Calculated properties

formula, case, method, remark, result
C2H5 adsorbed on Ru(0001) precovered with 1.9 (Cp) per nm², 1.59 nm² cell, r²SCAN+rVV10//rev-vdW-DF2, the same calculation in rev-vdW-DF2 missed its lab check on clean surfaces; the clean surface's cell may differ in width, coverage-induced change in adsorption energy from the clean surface (positive if weaker) 0.25 eV
solid Y(C11H24N3)(C5H5)2 (C11H24N3 has SMILES CC(C)[N-]C(=NC(C)(C)C)NC(C)C), "molecular crystal, space group Pbca, 8 formula units per primitive cell, hypothetical packing copied from the Er analogue", rev-vdW-DF2, this method missed its lab check on differences between like compounds; this functional's sublimation energies depend on the pseudopotentials, "sublimation energy excluding zero-point and thermal contributions 138.0 kJ mol⁻¹; enthalpy of sublimation at 298 K, estimated as the static sublimation energy minus 2RT 133.1 kJ mol⁻¹; intermolecular cohesive energy (molecules fixed in their crystal conformation) 142.4 kJ mol⁻¹; intramolecular energy change on going from the crystal conformation to the relaxed gas-phase conformation -4.4 kJ mol⁻¹"
"dissociative electron attachment to PdF(hexafluoroacetylacetonate) in the gas phase, giving PdF + the hexafluoroacetylacetonate anion", hfac: hexafluoroacetylacetonato, B2GP-PLYP-D3(BJ)//ωB97X-D3(BJ), not checked against measurements, thermochemical onset at 0 K -1.20 eV
"atomic N adsorbed on GaN(10-10), with one NH2 on each top Ga and one H on each top N", coverage 1.01 per nm², r²SCAN+rVV10, "at best metastable, as a reacted form is lower in r2SCAN+rVV10", "shortest bond from adsorbate N to surface N 1.40 Å; minimum H-bond length, surface N-H···N (H···acceptor distance) 1.57 Å"